Calculated properties

With LDA, we obtain for chalcopyrite ZnGeAs2 (I-42d) (at 0.5 GPa) an isotropic shear modulus μ (Hill approximation) of 42.30 GPa, a Young's modulus (Voigt–Reuss–Hill average) of 107.5 GPa, a C11 of 116.6 GPa, a C12 of 60.20 GPa and a C13 of 59.02 GPa.
With r²SCAN0, we obtain for Ga7AlS8 (P3m1) (-1% biaxial strain in the (0001) plane) a calculated direct gap Eg,dir of 4.080 eV.
With BLYP, we obtain for Cs2SnCl4I2 (I4/mmm, no. 139) an E_form of -1.46 eV atom⁻¹.
Calculations on NiCuAl (Imma, no. 74) with HSE12s yield an average DOS within approximately ±0.2 eV of the Fermi level of 0.344 states/eV per atom.
With PBEsol, we obtain for InB2 (P6/mmm, no. 191) an atomic volume of 11.5 Å^3/atom.
With PBEsol, we obtain for AgCd2AlS4 (Aem2) a me* of 0.16 m_0.
Calculations on Sr4MgS5 (I4/mmm, no. 139) with HSE06 yield an atomic volume of 25.8 Å^3/atom.
With r²SCAN+SOC, we obtain for Au4In3Sn3Sb2 (R3m, no. 160) ((0001) biaxial strain, ε = -0.5%) a calculated bandgap of 0.00 eV.
Calculations on HfSe3 (P21/m) with r²SCAN+D3(BJ) yield an atomic volume of 23.4 Å^3/atom.
Calculations on orpiment (As2S3) (P21/c) (-2% biaxial strain in the (010) plane) with rev-vdW-DF2 yield a me* of 1.35 m_0.
With PBEsol, we obtain for BaFePdP2 (F222, no. 22) (in the BaFeNiP2 lattice) (remark: doubtful: the cells may be in different spin or electronic states, so their differences needn't come from the stated change) an incompressibility of 116 GPa.
Calculations on La2Ni3ZnSb4 (P-4m2) (+1% uniaxial strain along [110], other dimensions held) with HSE06 (remark: doubtful: the average over energy may be far from the value at the Fermi level itself, and can even change the other way) yield an average DOS within approximately ±0.2 eV of the Fermi level of 0.266 states/eV per atom.